{"compound": "Sr4Bi2Te", "space_group": "I-42d", "system": "carriers: both", "method": "DFT-HSE06", "HSE06 electron effective mass along the lightest direction [m_0]": 0.10, "HSE06 conduction-band effective mass in the heavy-mass direction [m_0]": 0.15, "density of states effective mass for electrons mde with the HSE06 hybrid functional [m_0]": 0.12, "assured DOS mass md* for electrons from HSE06 [m_0]": 0.12, "HSE06 Fermi surface complexity factor for electrons": 0.9, "assured n-type complexity factor calculated with the HSE06 hybrid functional": 0.9}